Calculated properties

r2SCAN gives trigonal TiV$_2$ in P$\bar{3}$m1 a calculated density of 5.49 g/cc, an energy above the convex hull of competing phases of 31 meV atom⁻¹, a crystal binding energy relative to isolated atoms of 4.66 eV atom⁻¹ and a DOS at the Fermi level of 1.23 per eV per atom.

r2SCAN+U gives triclinic AuCrO$_4$ in P$\bar{1}$ a bulk modulus B$_0$ of 118 GPa.

PBEsol+DMFT at 600 K gives monoclinic LiN$_3$V$_2$ in C2/m a minimum of the magnetic-ion character at the VBM and at the CBM (DMFT, 0 if gapless or if the gap is set by a wide band) of 0.00 %.

r2SCAN, quasi-harmonic to first order gives monoclinic ordered Sc$_{0.25}$Al$_{0.75}$N in Cm a r2SCAN-calculated average linear thermal expansivity at T = 300 K of 3.3 ppm/°C, a mean α$_L$ (r²SCAN, 300–1000 K) of 5.1 ppm/°C, a mode-averaged Grüneisen parameter at 300 K calculated with the r²SCAN functional of 0.76 and a r2SCAN thermal pressure coefficient at 300 K of 1.80 MPa/K.